First-principles data

Calculations on interstitial I in NiAl in Pm-3m (another low site, I takes a site of Al and pushes that atom out, I next to 8 Ni and 7 Al, one Al atom moved from its own site to a site of Ni, host Ni displaced off the lattice sites, 0.19 Å from the nearest ideal Al site) with RPBE on rescaled r2SCAN geometries (remark: not checked against measurements; the lowest interstitial has a host atom off its site, which may take a high barrier to reach; the small cell strains the interstitial, raising its energy) yield an energy above the r2SCAN most stable configuration, I neighboured by 9 Ni and 6 Al with one Al atom shifted from its own site to an Ni site and host Ni displaced, ZPE not included of 0.12 eV.